Calculated properties

Ga2S2Te (space group I41md), +3% uniaxial strain along [100], other dimensions held
functional: GGA-PBEsol
energy relative to the unstrained cell: 3.990 meV/atom
uniaxial stress, positive in tension: 1.663 GPa

ordered Cs0.25Rb0.5K0.25H (space group P4/mmm), -4.5% equibiaxial strain in (001), other strain components zero
functional: revTPSS
energy relative to the unstrained cell: 13.23 meV/atom
mean in-plane stress, positive in tension: -1.806 GPa

L12 MnNi3 (space group Pm-3m), -1% uniaxial strain parallel to [001]
functional: PET-OMat-S (machine-learned potential)
energy relative to the unstrained cell: 0.505 meV/atom
uniaxial stress, positive in tension: -1.396 GPa

PtNiCuAl3 (space group P3m1), +2.4% uniaxial strain parallel to [1-100]
functional: SOGGA11
remark: doubtful
energy relative to the unstrained cell: 1.731 meV/atom

AlBN2 (space group Cm), +1% (010) biaxial strain
functional: SCAN+rVV10
energy relative to the unstrained cell: 2.531 meV/atom
mean in-plane stress, positive in tension: 5.231 GPa

CdSnZn2Te4 (space group I-4), -1.5% uniaxial strain parallel to [001]
functional: vdW-DF2
energy relative to the unstrained cell: 0.441 meV/atom
uniaxial stress, positive in tension: -0.218 GPa

CdZnTe2 (space group Pmm2), -1% biaxial strain in the (001) plane
functional: bond-order (force field)
energy relative to the unstrained cell: 0.844 meV/atom
mean in-plane stress, positive in tension: -0.462 GPa

CsPbTlCl6 (space group P312), +2% (11-20) biaxial strain
functional: MACE-MPA-0 (machine-learned potential)
energy relative to the unstrained cell: 1.552 meV/atom
mean in-plane stress, positive in tension: 0.295 GPa

TiSi2C3 (space group P63mc), +1% uniaxial strain parallel to [0001]
functional: PET-MAD-S 1.6 (machine-learned potential)
energy relative to the unstrained cell: 1.289 meV/atom
uniaxial stress, positive in tension: 3.835 GPa

Ge7C (space group Amm2), -1.6% biaxial strain in the (001) plane
functional: HSE12
energy relative to the unstrained cell: 5.401 meV/atom
mean in-plane stress, positive in tension: -2.836 GPa

KAgF2 (space group P63/mmc), +3% equibiaxial strain in (11-20), other strain components zero
functional: GGA-PBEsol
energy relative to the unstrained cell: 9.575 meV/atom
mean in-plane stress, positive in tension: 2.948 GPa

Zr3AgZn2 (space group P4/mmm), -1.6% (001) biaxial strain
functional: PET-MAD-S 1.6 (machine-learned potential)
energy relative to the unstrained cell: 1.194 meV/atom
mean in-plane stress, positive in tension: -0.631 GPa

Sr2AgAuO4 (space group C2/m), -0.5% biaxial strain in the (100) plane
functional: PBEsol+D3(BJ)
energy relative to the unstrained cell: 0.407 meV/atom
mean in-plane stress, positive in tension: -0.641 GPa

Ba2LaNbO6 (space group C2/m), -2% uniaxial strain parallel to [100]
functional: r²SCAN
energy relative to the unstrained cell: 3.257 meV/atom
uniaxial stress, positive in tension: -3.264 GPa

SrAl2C2 (space group P-3m1), +0.8% (0001) biaxial strain
functional: LDA
energy relative to the unstrained cell: 1.648 meV/atom
mean in-plane stress, positive in tension: 2.459 GPa

BaSrAgBi (space group F-43m), +3% (111) biaxial strain
functional: PET-OMAD-S (machine-learned potential)
energy relative to the unstrained cell: 10.21 meV/atom
mean in-plane stress, positive in tension: 1.580 GPa